{"compound": "tetragonal Ta2CoRu5", "space_group": "I4/mmm", "system": "6 GPa", "method": "PBEsol", "DOS within ~0.2 eV of EF [states/eV per atom]": 1.059}
{"compound": "rhombohedral YNi2Ga", "space_group": "R-3m", "method": "PBEsol", "DOS within ~0.2 eV of EF [states/eV per atom]": 0.594, "avg. Fermi velocity vF [10⁵ m/s]": 4.898, "polycrystalline shear modulus in the Voigt-Reuss-Hill approximation [GPa]": 45.49, "E_Hill [GPa]": 118.8, "C11 [GPa]": 212.6, "C12 [GPa]": 88.77}
{"compound": "PtIn2", "space_group": "Fm-3m", "system": "-1.2% biaxial strain in the (111) plane", "method": "PBEsol", "DOS within ~0.2 eV of EF [states/eV per atom]": 0.376, "avg. Fermi velocity vF [10⁵ m/s]": 11.39, "E(ε) − E(0) [meV atom⁻¹]": 2.981, "average in-plane normal stress (+ tensile, − compressive) [GPa]": -1.701}
{"compound": "tetragonal TiTa2Nb3", "space_group": "P4/mmm", "system": "+3% [110] uniaxial strain", "method": "HSE06", "DOS within ~0.2 eV of EF [states/eV per atom]": 1.391, "E(ε) − E(0) [meV atom⁻¹]": 4.461, "axial stress under uniaxial loading (tensile positive) [GPa]": 2.840}
{"compound": "GePb2C2Sn", "space_group": "I-4m2", "method": "PBEsol", "DOS within ~0.2 eV of EF [states/eV per atom]": 0.432}
{"compound": "trigonal La2Ag2SiZn", "space_group": "P3m1", "method": "PBEsol", "DOS within ~0.2 eV of EF [states/eV per atom]": 0.890, "polycrystalline shear modulus in the Voigt-Reuss-Hill approximation [GPa]": 11.64, "E_Hill [GPa]": 33.12, "C11 [GPa]": 131.6, "C12 [GPa]": 63.57, "C13 [GPa]": 56.53}
{"compound": "orthorhombic MoAlSi", "space_group": "Fdd2", "method": "HSE06", "DOS within ~0.2 eV of EF [states/eV per atom]": 0.399, "polycrystalline shear modulus in the Voigt-Reuss-Hill approximation [GPa]": 125.6, "E_Hill [GPa]": 310.7, "Poisson's ratio (Voigt–Reuss–Hill average)": 0.237, "speed of sound (longitudinal, polycrystalline) [km s⁻¹]": 7.829, "speed of sound (shear waves, polycrystal) [km s⁻¹]": 4.597}
{"compound": "rhombohedral Ca2Au3Si", "space_group": "R-3m", "method": "vdW-DF2", "DOS within ~0.2 eV of EF [states/eV per atom]": 0.418}
{"compound": "LaPd2Ga3", "space_group": "P6/mmm", "system": "on the lattice of LaCu2Ga3", "method": "LDA (VWN)", "DOS within ~0.2 eV of EF [states/eV per atom]": 0.465}
{"compound": "trigonal Sc3Zn2Al", "space_group": "P-3m1", "method": "HSE06", "DOS within ~0.2 eV of EF [states/eV per atom]": 0.532}
{"compound": "rhombohedral Ga4AlN4Sb", "space_group": "R3m", "method": "r2SCAN", "DOS within ~0.2 eV of EF [states/eV per atom]": 0.108}
{"compound": "Zr2N", "space_group": "I41/amd", "system": "+4.5% biaxial strain in the (001) plane", "method": "r2SCAN+SOC", "DOS within ~0.2 eV of EF [states/eV per atom]": 0.549, "E(ε) − E(0) [meV atom⁻¹]": 63.78, "average in-plane normal stress (+ tensile, − compressive) [GPa]": 12.12}